MACE-MPA-0 (machine-learned potential) run on orthorhombic ScCoC₂ (Amm2) finished: bulk modulus B0 = 183 GPa
MACE-MPA-0 (machine-learned potential) run on orthorhombic ScCoBC (Pmc2₁) finished: bulk modulus B0 = 156 GPa